Calculated properties

At the DFT (PBEsol) level, Ti3Pb in Cmcm shows a calculated band gap of 0.00 eV.

According to HISS, the (100) facet of AuSn in Pnma (8.7 Å film) has a calculated band gap of 0.00 eV. As measured, bulk AuSn (B8_1, P63/mmc) has a band gap of 0 eV (a metal, no gap).

According to DFT (PBEsol), Hf4GaGeC2 in P-6m2 has a calculated band gap of 0.00 eV.

According to hybrid DFT (HSE06), the (311) surface of L12 CrPt3 in Pm-3m (5.8 Å film) has a calculated band gap of 0.00 eV.

According to hybrid DFT (HSE06), double perovskite La2ZnIrO6 has a calculated band gap of 1.40 eV.

At the PBEsol+D3 level, Cs2InBiI6 in R-3 shows a calculated band gap of 0.89 eV.

According to hybrid DFT (HSE06), Ac4Cd4AsP3O4 in I4mm has a calculated band gap of 1.95 eV.

At the hybrid DFT (HSE06) level, the (11-20) facet of AuPd2InSn2 in P-3m1 (9.1 Å film) shows a calculated band gap of 0.00 eV.

According to HISS, the (100) surface of V8N in P42/mnm (8.6 Å film) has a calculated band gap of 0.00 eV.

At the hybrid DFT (HSE06) level, Ni3GaC in R-3m shows a calculated band gap of 0.00 eV.

According to r2SCAN+SOC, the (110) surface of SnGe3 in Pmm2 (7.1 Å film, hydrogen-capped) has a calculated band gap of 1.62 eV.

According to hybrid DFT (HSE06), a film with its surfaces parallel to the (10-10) planes of Cs2LaAgI6 (about 7 Å thick, with Cl for the outermost I) has a calculated band gap of 3.82 eV.

At the vdW-DF-cx level, HfTiNi in Pnma shows a calculated band gap of 0.00 eV.

According to DFT (PBEsol), RbKOsO2F4 in Cm has a calculated band gap of 1.22 eV.

According to r2SCAN+SOC, ZrTi4Ir in C2/m has a calculated band gap of 0.00 eV.

According to DFT (LDA), RbCdSbBr6 in P312 has a calculated band gap of 2.88 eV.